Calculated properties

Calculations on Rh2CuZn3 (Cmmm) with r2SCAN+rVV10 yield a mean atomic volume of 12.9 A^3/atom. Calculations on tetragonal Ni4CaP3 (No. 123) with r2SCAN+rVV10 yield a mean atomic volume of 13.0 A^3/atom. With HSE06 hybrid DFT, we obtain for tetragonal ordered Mg0.5Zn0.5S (No. 115) a mean atomic volume of 21.4 A^3/atom. Calculations on tetragonal BiMgBaF (No. 129) with r2SCAN+rVV10 yield a mean atomic volume of 26.4 A^3/atom.